{"formula": "Sr2IrCuC", "sg": "P4/mmm", "xc": "r²SCAN", "σ_abs/V for a small spherical nanoparticle in water at λ = 400–700 nm [μm²/μm³]": 25, "σ_abs/V for a small spherical nanoparticle in water at λ = 700–1350 nm [μm²/μm³]": 6.6}
{"formula": "Mo4W3V4", "sg": "C2/m, #12", "xc": "r²SCAN", "σ_abs/V for a small spherical nanoparticle in water at λ = 400–700 nm [μm²/μm³]": 11, "σ_abs/V for a small spherical nanoparticle in water at λ = 700–1350 nm [μm²/μm³]": 3.9}
{"formula": "TiHfAs", "sg": "I4/mmm, #139", "xc": "r²SCAN", "σ_abs/V for a small spherical nanoparticle in water at λ = 400–700 nm [μm²/μm³]": 15, "σ_abs/V for a small spherical nanoparticle in water at λ = 700–1350 nm [μm²/μm³]": 5.2}
{"formula": "V3Co5", "sg": "Cmmm", "xc": "r²SCAN", "σ_abs/V for a small spherical nanoparticle in water at λ = 400–700 nm [μm²/μm³]": 6.9, "σ_abs/V for a small spherical nanoparticle in water at λ = 700–1350 nm [μm²/μm³]": 2.7}
{"formula": "NbTi3Hf4", "sg": "Pmm2, #25", "xc": "r²SCAN", "σ_abs/V for a small spherical nanoparticle in water at λ = 400–700 nm [μm²/μm³]": 13, "σ_abs/V for a small spherical nanoparticle in water at λ = 700–1350 nm [μm²/μm³]": 3.6}
{"formula": "Au3Cu4", "sg": "Immm, #71", "xc": "r²SCAN", "σ_abs/V for a small spherical nanoparticle in water at λ = 400–700 nm [μm²/μm³]": 29, "σ_abs/V for a small spherical nanoparticle in water at λ = 700–1350 nm [μm²/μm³]": 1.7}
{"formula": "AlAuNb2", "sg": "I4/mmm, #139", "xc": "r²SCAN", "σ_abs/V for a small spherical nanoparticle in water at λ = 400–700 nm [μm²/μm³]": 11, "σ_abs/V for a small spherical nanoparticle in water at λ = 700–1350 nm [μm²/μm³]": 5.3}
{"formula": "HfPt2Si", "sg": "Cmcm, #63", "xc": "r²SCAN", "σ_abs/V for a small spherical nanoparticle in water at λ = 400–700 nm [μm²/μm³]": 8.9, "σ_abs/V for a small spherical nanoparticle in water at λ = 700–1350 nm [μm²/μm³]": 4.6}
{"formula": "GaZn2SiAs4", "sg": "I-42m, #121", "xc": "r²SCAN", "σ_abs/V for a small spherical nanoparticle in water at λ = 400–700 nm [μm²/μm³]": 5.1, "σ_abs/V for a small spherical nanoparticle in water at λ = 700–1350 nm [μm²/μm³]": 14}
{"formula": "MnPt5", "sg": "Cmmm", "xc": "r²SCAN", "σ_abs/V for a small spherical nanoparticle in water at λ = 400–700 nm [μm²/μm³]": 13, "σ_abs/V for a small spherical nanoparticle in water at λ = 700–1350 nm [μm²/μm³]": 3.0}
{"formula": "InAu4La", "sg": "F-43m, #216", "xc": "r²SCAN", "σ_abs/V for a small spherical nanoparticle in water at λ = 400–700 nm [μm²/μm³]": 16, "σ_abs/V for a small spherical nanoparticle in water at λ = 700–1350 nm [μm²/μm³]": 2.7}
{"formula": "Sn4PtNi3La2", "sg": "P-4m2, #115", "xc": "r²SCAN", "σ_abs/V for a small spherical nanoparticle in water at λ = 400–700 nm [μm²/μm³]": 20, "σ_abs/V for a small spherical nanoparticle in water at λ = 700–1350 nm [μm²/μm³]": 7.7}
{"formula": "TiRhPd2", "sg": "P4/mmm", "xc": "r²SCAN", "σ_abs/V for a small spherical nanoparticle in water at λ = 400–700 nm [μm²/μm³]": 7.8, "σ_abs/V for a small spherical nanoparticle in water at λ = 700–1350 nm [μm²/μm³]": 2.3}
{"formula": "ZnIrCa2", "sg": "Amm2, #38", "xc": "r²SCAN", "σ_abs/V for a small spherical nanoparticle in water at λ = 400–700 nm [μm²/μm³]": 21, "σ_abs/V for a small spherical nanoparticle in water at λ = 700–1350 nm [μm²/μm³]": 6.1}
{"formula": "RhLi4H4", "sg": "I4/m, #87", "xc": "r²SCAN", "σ_abs/V for a small spherical nanoparticle in water at λ = 400–700 nm [μm²/μm³]": 25, "σ_abs/V for a small spherical nanoparticle in water at λ = 700–1350 nm [μm²/μm³]": 24}
{"formula": "Ga6RuLa", "sg": "P4/mmm, #123", "xc": "r²SCAN", "σ_abs/V for a small spherical nanoparticle in water at λ = 400–700 nm [μm²/μm³]": 15, "σ_abs/V for a small spherical nanoparticle in water at λ = 700–1350 nm [μm²/μm³]": 5.7}
{"formula": "Sn4Ir4Sr3", "sg": "I-43m, #217", "xc": "r²SCAN", "σ_abs/V for a small spherical nanoparticle in water at λ = 400–700 nm [μm²/μm³]": 15, "σ_abs/V for a small spherical nanoparticle in water at λ = 700–1350 nm [μm²/μm³]": 7.3}
{"formula": "Cu7Ag", "sg": "P4/mmm", "xc": "r²SCAN", "σ_abs/V for a small spherical nanoparticle in water at λ = 400–700 nm [μm²/μm³]": 27, "σ_abs/V for a small spherical nanoparticle in water at λ = 700–1350 nm [μm²/μm³]": 1.1}
{"formula": "Al14GaAg", "sg": "Amm2, #38", "xc": "r²SCAN", "σ_abs/V for a small spherical nanoparticle in water at λ = 400–700 nm [μm²/μm³]": 2.6, "σ_abs/V for a small spherical nanoparticle in water at λ = 700–1350 nm [μm²/μm³]": 0.80}
{"formula": "V2B", "sg": "Fddd, #70", "xc": "r²SCAN", "σ_abs/V for a small spherical nanoparticle in water at λ = 400–700 nm [μm²/μm³]": 11, "σ_abs/V for a small spherical nanoparticle in water at λ = 700–1350 nm [μm²/μm³]": 3.8}
{"formula": "Au2NbZrGe4", "sg": "P4mm, #99", "xc": "r²SCAN", "σ_abs/V for a small spherical nanoparticle in water at λ = 400–700 nm [μm²/μm³]": 11, "σ_abs/V for a small spherical nanoparticle in water at λ = 700–1350 nm [μm²/μm³]": 3.0}
{"formula": "Ni2ScLaSi4", "sg": "Amm2, #38", "xc": "r²SCAN", "σ_abs/V for a small spherical nanoparticle in water at λ = 400–700 nm [μm²/μm³]": 15, "σ_abs/V for a small spherical nanoparticle in water at λ = 700–1350 nm [μm²/μm³]": 6.8}
{"formula": "HfZr2N", "sg": "Immm", "xc": "r²SCAN", "σ_abs/V for a small spherical nanoparticle in water at λ = 400–700 nm [μm²/μm³]": 16, "σ_abs/V for a small spherical nanoparticle in water at λ = 700–1350 nm [μm²/μm³]": 5.2}
{"formula": "Ag2ScY", "sg": "Fm-3m, #225", "xc": "r²SCAN", "σ_abs/V for a small spherical nanoparticle in water at λ = 400–700 nm [μm²/μm³]": 32, "σ_abs/V for a small spherical nanoparticle in water at λ = 700–1350 nm [μm²/μm³]": 8.2}